Task: estimate the r2SCAN+rVV10 result for the reaction [C2H3O2]* + WCl5 → Cl* + [C2H3O2]WCl4 at a full inhibitor layer of acetic acid (bound by AcOH + OH* → C2H3O2* + H2O; 3.4 per nm²), less one molecule per cell, on a-SiO₂ slab with 4.1 surface OH per nm² (1.45 nm² cell) (remark: not checked against measurements; one patch of a glass that a learned potential made; the slab has a lower form).
Answer: reaction energy before product desorption, relative to the separated reactants -0.97 eV and reaction energy from the separated reactants to the separated products -0.24 eV

Task: estimate the LAK on r2SCAN geometries result for an O atom (bonded to 2 Ga and 1 Zn; 2.84 Å from the defect) at an O vacancy holding one H (charge -1; as H on metal; the missing O was bonded to 1 In, 1 Ga and 2 Zn; nearest metals Ga at 1.7 Å, Zn at 1.9 Å, In at 2.4 Å, Zn at 2.5 Å and Ga at 3.5 Å) in InGaZnO₄ quenched into the amorphous state at 3 K ps⁻¹ (remark: such values missed their lab check; a learned potential made the glass; it may ionize in a larger cell; metals trap two of the electrons, and in HSE06 such forms are almost never as stable as charge +1).
Answer: ¹⁷O quadrupole coupling constant (C_Q) 4.32 MHz

Q: What does r2SCAN+rVV10 give for a C atom (in C4H8O; bonded to H, O and C, and to Si of the surface) of reacted butanal (inserted into a surface Si-Si bond) on Si(100)-(2×1) slab with one OH at the same end of every dimer in a row and one H at the opposite end (coverage 0.85 per nm²) (remark: other products may be lower)?
A: The bond length d(C-H) is 1.10 Å, the bond length d(C-O) is 1.43 Å, the d_C-C is 1.52 Å, the C(adsorbate)-Si(surface) bond distance is 1.92 Å and the height relative to the topmost heavy atom of the surface before adsorption is -0.1 Å.

Task: estimate the r2SCAN result for a Zn atom (bonded to 4 O; 2.31 Å from the defect) at interstitial H (charge +1; as a hydroxyl; nearest metals Zn at 2.2 Å, Zn at 2.3 Å, In at 2.7 Å, In at 2.7 Å and In at 2.8 Å) in amorphous oxide with a metal composition of In:Ga:Zn = 4:1:1 (remark: not checked against measurements; a learned potential made the glass; includes a lasting rearrangement of the glass; without the cell's charged background, about 0.2 eV higher per unit of positive charge; with the core hole its sign may differ).
Answer: initial-state Zn 1s binding energy relative to the average for zinc in the defect-free film 0.04 eV and defect-induced initial-state shift in the Zn 1s binding energy of the same atom 0.14 eV